Calculated properties

* 4H-SiC, gold at the silicon position (AuSi), 4H polytype, charge -1, spin 1, on the hexagonal site of Si, about Cs symmetry, nucleus: Au with 4 C at 2.13 to 2.14 Å, part of the defect and with the most spin: hybrid DFT (HSE06) (remark: the ground state is unsure) Voronoi atomic spin population ρ 0.451 electrons, net s-electron spin within the atom's projector augmented-wave sphere -0.011 electrons, p-orbital spin population in the atom's PAW sphere 0.156 electrons, integrated d spin density inside the atomic PAW sphere 0.264 electrons